Computed values

the product complex of the gas-phase ligand exchange YCp3 + AlCl3 → YCp2Cl + AlCpCl2, singlet; ωB97X-D3(BJ); Al-C distance (bond that the reaction forms) 2.23 Å; Al-C Mayer bond order (bond that the reaction forms) 2.21
activated complex in the gas-phase protolytic reaction between Al(C<sub>2</sub>H<sub>5</sub>)<sub>3</sub> and HBr that yields Al(C<sub>2</sub>H<sub>5</sub>)<sub>2</sub>Br and C<sub>2</sub>H<sub>6</sub>, singlet path; ωB97X-D3(BJ); Al-C distance (breaking bond) 2.03 Å; Al-C Mayer bond order (breaking bond) 0.87; H-Br distance (breaking bond) 1.52 Å; H-Br Mayer bond order (breaking bond) 0.72; Al-Br distance (forming bond) 2.72 Å; Al-Br Mayer bond order (forming bond) 0.35
AlH(CH<sub>3</sub>)<sub>2</sub>···GeH<sub>2</sub> reactant complex on the gas-phase insertion pathway to AlH(GeH<sub>2</sub>CH<sub>3</sub>)(CH<sub>3</sub>), singlet; ωB97X-D3(BJ); Al-C distance (bond that the reaction breaks) 1.95 Å; Al-C Mayer bond order (bond that the reaction breaks) 1.08; Al-Ge distance (bond that the reaction forms) 2.65 Å; Al-Ge Mayer bond order (bond that the reaction forms) 0.48; Ge-C distance (bond that the reaction forms) 3.93 Å; Ge-C Mayer bond order (bond that the reaction forms) 0.00
the transition state of the gas-phase silylation Al(CH3)2Cl + Si2Cl6 → Al(SiCl3)(CH3)Cl + SiCl3CH3, singlet path; ωB97X-D3(BJ); Al-C distance (breaking bond) 2.05 Å; Al-C Mayer bond order (breaking bond) 0.68; Si-Si distance (breaking bond) 2.34 Å; Si-Si Mayer bond order (breaking bond) 0.89; Al-Si distance (forming bond) 3.35 Å; Al-Si Mayer bond order (forming bond) 0.00
reactant-side complex (gas-phase ligand exchange, BH(CH<sub>3</sub>)<sub>2</sub> + AlH<sub>3</sub> → BH<sub>2</sub>CH<sub>3</sub> + AlH<sub>2</sub>(CH<sub>3</sub>)), singlet; ωB97X-D3(BJ); Al-C distance (bond that the reaction forms) 3.29 Å; Al-C Mayer bond order (bond that the reaction forms) 0.00
transition state of the gas-phase ligand exchange Al(CH3CH(CH3)O)(CH3)2 + SiCl(CH3)3 → Al(CH3CH(CH3)O)(CH3)Cl + Si(CH3)4, singlet path; ωB97X-D3(BJ); Al-C distance (breaking bond) 2.02 Å; Al-C Mayer bond order (breaking bond) 0.79; Si-Cl distance (breaking bond) 2.54 Å; Si-Cl Mayer bond order (breaking bond) 0.45; Al-Cl distance (forming bond) 2.25 Å; Al-Cl Mayer bond order (forming bond) 0.70
gas-phase ligand exchange Ru(C2H5)Cp(CO)2 + Al(CH3)3 → Ru(C2H5)(CH3)(CO)2 + Al(CH3)2Cp; ωB97X-D3(BJ); Al-C distance (new bond in the second product) 2.26 Å; Al-C Mayer bond order (new bond in the second product) 1.88; Hirshfeld charge on the Al in the second product 0.50 e
transition state of the gas-phase ligand exchange Ir(CH2CHCHCH2)Cp + Al(CH3)3 → Ir(CH2CHCHCH2)(CH3) + Al(CH3)2Cp, singlet path, step 1 of 2; ωB97X-D3(BJ); Al-C distance (bond that the reaction forms) 2.45 Å; Al-C Mayer bond order (bond that the reaction forms) 0.30